* a 5-atom Ni cluster on bare RuO2(110), lowest form found, unreacted with the surface: r2SCAN+rVV10 (remark: this method missed its lab check; rests on an intact structure that is metastable against reacting with the surface; the slab's magnetism may be an artefact) E_3 + E_2 − E_N (adsorbed clusters, N the total number of atoms) 0.82 eV